formula; system; theory; remark; result
low-density a-InGaZnO₄ model with ρ = 5.53 g·cm⁻³; "In atom (with a share of the trapped electrons; neighbours O at 2.10, 2.36, 2.55 and 2.60 Å; nearest metal In at 3.32 Å; 1.81 Å from the defect) at an O vacancy (charge 0; the missing O was bonded to 3 In; nearest metals In at 1.8 Å, In at 2.3 Å, In at 2.3 Å, Ga at 3.6 Å and Zn at 3.6 Å)"; r²SCAN ΔSCF; "not checked against measurements; a learned potential made the glass"; ΔEB(In 3d) with respect to the pristine-film In average -0.65 eV
a-InGaZnO (In:Ga:Zn = 4:1:1); "In atom (neighbours O at 2.15, 2.15, 2.16, 2.18, 2.20 and 2.25 Å; nearest metal Ga at 3.14 Å; 2.71 Å from the defect) at interstitial H (charge +1; as a hydroxyl; nearest metals Zn at 2.2 Å, Zn at 2.3 Å, In at 2.7 Å, In at 2.7 Å and In at 2.8 Å)"; HSE06 ΔSCF on r²SCAN geometries; "not checked against measurements; a learned potential made the glass; includes a lasting rearrangement of the glass; without the cell's charged background, about 0.2 eV higher per unit of positive charge"; ΔEB(In 3d) with respect to the pristine-film In average 0.16 eV
a-InGaZnO (In:Ga:Zn = 10:1:1); "In atom (with a share of the trapped electrons; neighbours O at 2.21, 2.22, 2.22 and 2.29 Å; nearest metal Zn at 3.04 Å; 1.96 Å from the defect) at an O vacancy (charge 0; the missing O was bonded to 3 In; nearest metals In at 2.0 Å, In at 2.1 Å, In at 2.3 Å, In at 2.9 Å and Zn at 3.2 Å)"; LAK ΔSCF on r²SCAN geometries; "not checked against measurements; a learned potential made the glass; it may ionize in a larger cell"; ΔEB(In 3d) with respect to the pristine-film In average -0.05 eV
non-crystalline In₂O₃; "In atom (neighbours O at 2.12, 2.13, 2.14, 2.15 and 2.25 Å; nearest metal In at 3.23 Å; 2.0 Å from the defect) at an O vacancy (charge +2; the missing O was bonded to 4 In; nearest metals In at 2.0 Å, In at 2.4 Å, In at 2.5 Å, In at 2.7 Å and In at 3.2 Å)"; LAK ΔSCF on r²SCAN geometries; "not checked against measurements; a learned potential made the glass; includes a lasting rearrangement of the glass; without the cell's charged background, about 0.2 eV higher per unit of positive charge"; ΔEB(In 3d) with respect to the pristine-film In average 0.55 eV
a-InGaZnO (In:Ga:Zn = 2:1:2); "In atom (with a share of the trapped electrons; neighbours O at 2.16, 2.24, 2.24, 2.29 and 2.43 Å; nearest metal Zn at 2.66 Å; 2.57 Å from the defect) at interstitial H (charge -1; as a hydroxyl; nearest metals Zn at 2.5 Å, In at 2.6 Å, Ga at 2.6 Å, Zn at 2.6 Å and Zn at 2.7 Å)"; r²SCAN ΔSCF; "not checked against measurements; a learned potential made the glass; it may ionize in a larger cell; metals trap two of the electrons, and in HSE06 such forms are almost never as stable as charge +1; without the cell's charged background, about 0.2 eV higher per unit of positive charge"; ΔEB(In 3d) with respect to the pristine-film In average -0.65 eV
a-InGaZnO (In:Ga:Zn = 4:2:3); "In atom (with a share of the trapped electrons; neighbours O at 2.05, 2.16, 2.20, 2.31 and 2.42 Å; nearest metal Zn at 2.98 Å; 2.14 Å from the defect) at an O vacancy holding one H (charge -1; as H on metal; the missing O was bonded to 1 In, 1 Ga and 2 Zn; nearest metals In at 1.4 Å, In at 2.1 Å, In at 2.1 Å, Zn at 3.0 Å and Ga at 3.4 Å)"; r²SCAN ΔSCF; "not checked against measurements; a learned potential made the glass; metals trap two of the electrons, and in HSE06 such forms are almost never as stable as charge +1; without the cell's charged background, about 0.2 eV higher per unit of positive charge"; ΔEB(In 3d) with respect to the pristine-film In average -0.49 eV
a-InGaZnO (In:Ga:Zn = 2:1:1); "In atom (neighbours O at 2.08, 2.11, 2.11, 2.14 and 2.34 Å; nearest metal In at 3.30 Å; 2.76 Å from the defect) at interstitial H (charge +1; as a hydroxyl; nearest metals Ga at 2.4 Å, In at 2.7 Å, In at 2.8 Å, Ga at 2.9 Å and Zn at 3.0 Å)"; LAK ΔSCF on r²SCAN geometries; "not checked against measurements; a learned potential made the glass; without the cell's charged background, about 0.2 eV higher per unit of positive charge"; ΔEB(In 3d) with respect to the pristine-film In average -0.05 eV
a-InGaZnO (In:Ga:Zn = 5:1:6); "In atom (with a share of the trapped electrons; neighbours O at 2.14, 2.17, 2.19 and 2.46 Å; nearest metal Zn at 2.54 Å; 1.52 Å from the defect) at an O vacancy (charge 0; the missing O was bonded to 1 In and 3 Zn; nearest metals In at 1.5 Å, Zn at 1.5 Å, Zn at 2.4 Å, Zn at 2.9 Å and In at 3.5 Å)"; r²SCAN ΔSCF; "not checked against measurements; a learned potential made the glass; it may ionize in a larger cell"; ΔEB(In 3d) with respect to the pristine-film In average -0.51 eV
a-InGaZnO (In:Ga:Zn = 3:1:2); "In atom (neighbours O at 2.18, 2.18, 2.23, 2.25, 2.25 and 2.32 Å; nearest metal Ga at 3.05 Å; 2.59 Å from the defect) at interstitial H (charge +1; as a hydroxyl; nearest metals In at 2.6 Å, In at 2.6 Å, In at 2.7 Å, In at 3.1 Å and In at 3.3 Å)"; LAK ΔSCF on r²SCAN geometries; "not checked against measurements; a learned potential made the glass; without the cell's charged background, about 0.2 eV higher per unit of positive charge"; ΔEB(In 3d) with respect to the pristine-film In average 0.40 eV
In-Zn-O in the amorphous phase (In:Zn at. ratio 1:5); "In atom (neighbours O at 2.12, 2.16, 2.19 and 2.32 Å; H at 1.82 Å; nearest metal Zn at 3.06 Å; 1.82 Å from the defect) at an O vacancy holding one H (charge +1; as H on metal; the missing O was bonded to 3 In; nearest metals In at 2.1 Å, In at 2.2 Å, In at 2.9 Å, In at 3.5 Å and Zn at 3.6 Å)"; LAK ΔSCF on r²SCAN geometries; "not checked against measurements; a learned potential made the glass; without the cell's charged background, about 0.2 eV higher per unit of positive charge"; ΔEB(In 3d) with respect to the pristine-film In average 0.27 eV
In-Zn-O in the amorphous phase (In:Zn at. ratio 1:3); "In atom (with a share of the trapped electrons; neighbours O at 2.14, 2.20, 2.20, 2.23 and 2.31 Å; nearest metal Zn at 3.02 Å; 4.45 Å from the defect) at interstitial H (charge -1; as a hydroxyl; nearest metals Zn at 2.3 Å, Zn at 2.4 Å, In at 2.7 Å, Zn at 2.7 Å and Zn at 2.8 Å)"; LAK ΔSCF on r²SCAN geometries; "not checked against measurements; a learned potential made the glass; it may ionize in a larger cell; metals trap two of the electrons, and in HSE06 such forms are almost never as stable as charge +1; without the cell's charged background, about 0.2 eV higher per unit of positive charge"; ΔEB(In 3d) with respect to the pristine-film In average -0.20 eV
amorphous In-Ga-Zn oxide (In:Ga:Zn = 5:1:3); "In atom (neighbours O at 2.04, 2.12, 2.23 and 2.28 Å; H at 1.86 Å; nearest metal Zn at 3.09 Å; 1.86 Å from the defect) at an O vacancy holding two H (charge 0; as two H on metals; the missing O was bonded to 3 In and 1 Zn; nearest metals In at 1.9 Å, In at 2.5 Å, In at 2.5 Å, Zn at 2.6 Å and In at 3.6 Å)"; LAK ΔSCF on r²SCAN geometries; "not checked against measurements; a learned potential made the glass"; ΔEB(In 3d) with respect to the pristine-film In average 0.29 eV
amorphous In-Ga oxide (In:Ga = 3:1); "In atom (with a share of the trapped electrons; neighbours O at 2.10, 2.17, 2.20 and 2.47 Å; nearest metal In at 2.86 Å; 2.66 Å from the defect) at interstitial H (charge -1; as a hydroxyl; nearest metals Ga at 2.4 Å, Ga at 2.5 Å, In at 2.7 Å, Ga at 2.8 Å and In at 3.0 Å)"; LAK ΔSCF on r²SCAN geometries; "not checked against measurements; a learned potential made the glass; it may ionize in a larger cell; metals trap two of the electrons, and in HSE06 such forms are almost never as stable as charge +1; includes a lasting rearrangement of the glass; without the cell's charged background, about 0.2 eV higher per unit of positive charge"; ΔEB(In 3d) with respect to the pristine-film In average -0.51 eV
non-crystalline HfO₂ layer over a non-crystalline In₃GaZn₂O₈ underlayer; "In atom (bonded to 5 O at 2.08 to 2.20 Å; 2.2 Å from the defect's centre; 2.4 Å into the amorphous In3GaZn2O8 from the interface) at an O vacancy (charge 0; 1.6 Å into the amorphous In3GaZn2O8 from the interface) in a stack"; HSE06 ΔSCF; "atoms' shifts narrowly missed their lab check; one small model of the interface"; core-level shift (CLS) of In 3d from its mean binding energy inside the pristine (defect-free) amorphous In₃GaZn₂O₈ -0.40 eV
a-InGaZnO (In:Ga:Zn = 1:2:1); "In atom (with a share of the trapped electrons; neighbours O at 2.10, 2.16 and 2.35 Å; nearest metal Zn at 2.76 Å; 2.58 Å from the defect) at interstitial H (charge -1; as a hydroxyl; nearest metals Ga at 2.4 Å, Zn at 2.5 Å, Zn at 2.5 Å, In at 2.6 Å and Ga at 2.8 Å)"; LAK ΔSCF on r²SCAN geometries; "not checked against measurements; a learned potential made the glass; metals trap two of the electrons, and in HSE06 such forms are almost never as stable as charge +1; without the cell's charged background, about 0.2 eV higher per unit of positive charge"; ΔEB(In 3d) with respect to the pristine-film In average -0.30 eV
In-Zn-O in the amorphous phase (In:Zn at. ratio 1:1); nearest metal to an H on metal at an O vacancy holding two H (charge 0); r²SCAN ΔSCF; "not checked against measurements; a learned potential made the glass; most sites include a lasting rearrangement of the glass"; "In 3d BE shift vs. the defect-free film's In mean (average of 5 In sites) 0.04 eV; In 3d binding energy minus its mean value in the defect-free film (minimum over 5 In sites) -0.09 eV; In 3d chemical shift with respect to the average In 3d binding energy in the defect-free film, highest of 5 sites where that atom is indium 0.18 eV; In 3d ΔBE spread (1σ over the 5 selected sites that are In) 0.11 eV"
amorphous In-Ga-Zn oxide (In:Ga:Zn = 1:3:6); "In atom (neighbours O at 2.03, 2.08, 2.19, 2.46, 2.48 and 2.50 Å; nearest metal Ga at 3.16 Å), defect-free, quenched sample 4"; LAK ΔSCF on r²SCAN geometries; "not checked against measurements; a learned potential made the glass"; ΔEB(In 3d) with respect to the pristine-film In average 0.43 eV
a-InGaZnO (In:Ga:Zn = 1:1:2); "In atom (with a share of the trapped electrons; neighbours O at 2.17, 2.18 and 2.28 Å; nearest metal Zn at 2.75 Å; 3.66 Å from the defect) at interstitial H (charge -1; as a hydroxyl; nearest metals Zn at 2.5 Å, Zn at 2.5 Å, Zn at 2.6 Å, Ga at 2.7 Å and In at 2.8 Å)"; r²SCAN ΔSCF; "not checked against measurements; a learned potential made the glass; metals trap two of the electrons, and in HSE06 such forms are almost never as stable as charge +1; includes a lasting rearrangement of the glass; without the cell's charged background, about 0.2 eV higher per unit of positive charge"; ΔEB(In 3d) with respect to the pristine-film In average 0.01 eV
a-InGaZnO (In:Ga:Zn = 1:1:4); "In atom (with a share of the trapped electrons; neighbours O at 2.10, 2.20, 2.30 and 2.42 Å; nearest metal Zn at 2.58 Å; 3.84 Å from the defect) at interstitial H (charge -1; as a hydroxyl; nearest metals Zn at 2.4 Å, Zn at 2.5 Å, Ga at 2.5 Å, Ga at 2.8 Å and In at 3.2 Å)"; r²SCAN ΔSCF; "not checked against measurements; a learned potential made the glass; it may ionize in a larger cell; metals trap two of the electrons, and in HSE06 such forms are almost never as stable as charge +1; includes a lasting rearrangement of the glass; without the cell's charged background, about 0.2 eV higher per unit of positive charge"; ΔEB(In 3d) with respect to the pristine-film In average -0.49 eV